{"compound": "CuRuSrGe2", "space_group": "I-4m2", "method": "r2SCAN", "Ru 4d orbital occupancy per atom": 7.6, "centroid of the occupied Ru 4d PDOS (EF = 0) [eV]": -2.40, "Cu 3d orbital occupancy per atom": 9.7, "centroid of the occupied Cu 3d PDOS (EF = 0) [eV]": -3.67, "Ge 4s orbital occupancy per atom": 1.5, "centroid of the occupied Ge 4s PDOS (EF = 0) [eV]": -9.00}
{"compound": "SnMnAu2", "space_group": "P4/mmm", "method": "r2SCAN", "Au 5d orbital occupancy per atom": 9.7, "centroid of the occupied Au 5d PDOS (EF = 0) [eV]": -5.07, "Mn 3d orbital occupancy per atom": 5.5, "centroid of the occupied Mn 3d PDOS (EF = 0) [eV]": -3.67, "Sn 5s orbital occupancy per atom": 1.7, "centroid of the occupied Sn 5s PDOS (EF = 0) [eV]": -7.03}
{"compound": "CuPrGe2", "space_group": "Cmcm", "method": "r2SCAN", "Pr 5d orbital occupancy per atom": 2.3, "centroid of the occupied Pr 5d PDOS (EF = 0) [eV]": -2.74, "Cu 3d orbital occupancy per atom": 9.7, "centroid of the occupied Cu 3d PDOS (EF = 0) [eV]": -3.85, "Ge 4s orbital occupancy per atom": 1.4, "centroid of the occupied Ge 4s PDOS (EF = 0) [eV]": -8.99}
{"compound": "Fr2LiAsO4", "space_group": "Cmc21", "method": "r2SCAN", "As 4s orbital occupancy per atom": 0.5, "centroid of the occupied As 4s PDOS (E_VBM = 0) [eV]": -7.48, "As 4p orbital occupancy per atom": 1.2, "centroid of the occupied As 4p PDOS (E_VBM = 0) [eV]": -3.73, "O 2p orbital occupancy per atom": 5.1, "centroid of the occupied O 2p PDOS (E_VBM = 0) [eV]": -1.49}
{"compound": "NbCoTlS3", "space_group": "P21/m", "method": "r2SCAN", "S 3p orbital occupancy per atom": 4.6, "centroid of the occupied S 3p PDOS (E_VBM = 0) [eV]": -4.12}
{"compound": "AgHg2O5N", "space_group": "Pnma", "method": "r2SCAN+rVV10", "O 2p orbital occupancy per atom": 4.8, "centroid of the occupied O 2p PDOS (E_VBM = 0) [eV]": -3.97}
{"compound": "YTl3Sb2S6", "space_group": "C2/m", "method": "r2SCAN+rVV10", "Sb 5p orbital occupancy per atom": 2.2, "S 3p orbital occupancy per atom": 4.7, "centroid of the occupied S 3p PDOS (E_VBM = 0) [eV]": -2.59}
{"compound": "C16H15CdClN2O2S", "space_group": "P-1", "method": "r2SCAN+rVV10", "N 2p orbital occupancy per atom": 3.5, "centroid of the occupied N 2p PDOS (E_VBM = 0) [eV]": -5.12, "H 1s orbital occupancy per atom": 0.6, "centroid of the occupied H 1s PDOS (E_VBM = 0) [eV]": -5.98, "Cd 4d orbital occupancy per atom": 10, "centroid of the occupied Cd 4d PDOS (E_VBM = 0) [eV]": -7.56}
{"compound": "HfSbTe", "space_group": "Immm", "method": "r2SCAN+rVV10", "Hf 5d orbital occupancy per atom": 3.1, "centroid of the occupied Hf 5d PDOS (EF = 0) [eV]": -2.65, "Sb 5s orbital occupancy per atom": 1.6, "centroid of the occupied Sb 5s PDOS (EF = 0) [eV]": -9.56, "Sb 5p orbital occupancy per atom": 3.4, "centroid of the occupied Sb 5p PDOS (EF = 0) [eV]": -3.15}
{"compound": "La2Mo2O9", "space_group": "P1", "method": "r2SCAN", "La 5d orbital occupancy per atom": 1.0, "centroid of the occupied La 5d PDOS (E_VBM = 0) [eV]": -2.75, "La 4f orbital occupancy per atom": 0.2, "centroid of the occupied La 4f PDOS (E_VBM = 0) [eV]": -1.67, "Mo 4d orbital occupancy per atom": 3.4, "centroid of the occupied Mo 4d PDOS (E_VBM = 0) [eV]": -4.06}
{"compound": "SnCuDy3Se7", "space_group": "P63", "method": "r2SCAN", "Dy 5d orbital occupancy per atom": 1.8, "Cu 3d orbital occupancy per atom": 9.7, "centroid of the occupied Cu 3d PDOS (E_VBM = 0) [eV]": -1.71, "Sn 5s orbital occupancy per atom": 1.3, "centroid of the occupied Sn 5s PDOS (E_VBM = 0) [eV]": -8.23, "Sn 5p orbital occupancy per atom": 2.0}
{"compound": "PbK4O4", "space_group": "P-1", "method": "r2SCAN", "K 3p orbital occupancy per atom": 6.0, "centroid of the occupied K 3p PDOS (E_VBM = 0) [eV]": -12.02, "Pb 6s orbital occupancy per atom": 1.2, "centroid of the occupied Pb 6s PDOS (E_VBM = 0) [eV]": -6.79, "Pb 6p orbital occupancy per atom": 1.1, "centroid of the occupied Pb 6p PDOS (E_VBM = 0) [eV]": -1.79}
{"compound": "Ga8Pt3Ca3", "space_group": "C2/m", "method": "r2SCAN", "Pt 5d orbital occupancy per atom": 9.0, "centroid of the occupied Pt 5d PDOS (EF = 0) [eV]": -3.75, "Ga 4s orbital occupancy per atom": 1.2, "centroid of the occupied Ga 4s PDOS (EF = 0) [eV]": -6.67, "Ga 4p orbital occupancy per atom": 2.3, "centroid of the occupied Ga 4p PDOS (EF = 0) [eV]": -3.49}
{"compound": "CoRhIr2", "space_group": "I4/mmm", "method": "r2SCAN", "Co 3d orbital occupancy per atom": 7.6, "centroid of the occupied Co 3d PDOS (EF = 0) [eV]": -2.96, "Rh 4d orbital occupancy per atom": 8.2, "centroid of the occupied Rh 4d PDOS (EF = 0) [eV]": -3.33, "Ir 5d orbital occupancy per atom": 7.9, "centroid of the occupied Ir 5d PDOS (EF = 0) [eV]": -3.59}
{"compound": "IrRb2Cl4F2", "space_group": "C2/m", "method": "r2SCAN+rVV10", "F 2p orbital occupancy per atom": 5.6, "centroid of the occupied F 2p PDOS (E_VBM = 0) [eV]": -4.31}
{"compound": "SrBi2O7B2", "space_group": "P63/m", "method": "r2SCAN+rVV10", "Bi 6s orbital occupancy per atom": 1.8, "centroid of the occupied Bi 6s PDOS (E_VBM = 0) [eV]": -8.35, "Bi 6p orbital occupancy per atom": 1.3, "centroid of the occupied Bi 6p PDOS (E_VBM = 0) [eV]": -3.64, "B 2p orbital occupancy per atom": 1.0, "centroid of the occupied B 2p PDOS (E_VBM = 0) [eV]": -4.58}
{"compound": "Sn6YLa", "space_group": "P4/mmm", "method": "r2SCAN", "La 5d orbital occupancy per atom": 2.4, "centroid of the occupied La 5d PDOS (EF = 0) [eV]": -3.04, "La 4f orbital occupancy per atom": 0.2, "centroid of the occupied La 4f PDOS (EF = 0) [eV]": -1.21, "Y 4d orbital occupancy per atom": 2.2, "centroid of the occupied Y 4d PDOS (EF = 0) [eV]": -2.89}
{"compound": "Ga7InY12", "space_group": "I4/mcm", "method": "r2SCAN", "Ga 4s orbital occupancy per atom": 1.2, "centroid of the occupied Ga 4s PDOS (EF = 0) [eV]": -6.08, "Ga 4p orbital occupancy per atom": 2.6, "centroid of the occupied Ga 4p PDOS (EF = 0) [eV]": -1.47}
{"compound": "CoZnAs", "space_group": "P4/nmm", "method": "r2SCAN", "Co 3d orbital occupancy per atom": 8.0, "centroid of the occupied Co 3d PDOS (EF = 0) [eV]": -1.89, "Zn 3d orbital occupancy per atom": 10, "centroid of the occupied Zn 3d PDOS (EF = 0) [eV]": -7.65, "As 4s orbital occupancy per atom": 1.7, "centroid of the occupied As 4s PDOS (EF = 0) [eV]": -12.02}
{"compound": "Mg2Sr3As4", "space_group": "C2/m", "method": "r2SCAN+rVV10", "As 4s orbital occupancy per atom": 1.8, "centroid of the occupied As 4s PDOS (EF = 0) [eV]": -10.30, "As 4p orbital occupancy per atom": 4.7, "centroid of the occupied As 4p PDOS (EF = 0) [eV]": -2.20}
{"compound": "FeSeO4 (iron(II) selenate)", "space_group": "Pnma", "method": "r2SCAN+U", "Fe 3d orbital occupancy per atom": 6.1, "centroid of the occupied Fe 3d PDOS (E_VBM = 0) [eV]": -3.19, "Se 4p orbital occupancy per atom": 1.4, "centroid of the occupied Se 4p PDOS (E_VBM = 0) [eV]": -7.27, "O 2p orbital occupancy per atom": 4.9, "centroid of the occupied O 2p PDOS (E_VBM = 0) [eV]": -4.21}
{"compound": "InGa", "space_group": "Pmmm", "method": "r2SCAN", "In 5s orbital occupancy per atom": 1.2, "centroid of the occupied In 5s PDOS (EF = 0) [eV]": -4.64, "In 5p orbital occupancy per atom": 1.7, "centroid of the occupied In 5p PDOS (EF = 0) [eV]": -4.17, "Ga 4s orbital occupancy per atom": 1.4, "centroid of the occupied Ga 4s PDOS (EF = 0) [eV]": -4.98}
{"compound": "ReCs2OCl5", "space_group": "I4mm", "method": "r2SCAN+rVV10", "Cs 5p orbital occupancy per atom": 6.0, "centroid of the occupied Cs 5p PDOS (E_VBM = 0) [eV]": -7.77, "Re 5d orbital occupancy per atom": 4.7, "centroid of the occupied Re 5d PDOS (E_VBM = 0) [eV]": -4.31, "O 2p orbital occupancy per atom": 4.5, "centroid of the occupied O 2p PDOS (E_VBM = 0) [eV]": -5.78}
{"compound": "Sn2PdMgLa", "space_group": "I-4m2", "method": "r2SCAN", "La 5d orbital occupancy per atom": 2.2, "centroid of the occupied La 5d PDOS (EF = 0) [eV]": -2.11, "La 4f orbital occupancy per atom": 0.1, "centroid of the occupied La 4f PDOS (EF = 0) [eV]": -1.55, "Pd 4d orbital occupancy per atom": 9.4, "centroid of the occupied Pd 4d PDOS (EF = 0) [eV]": -3.05}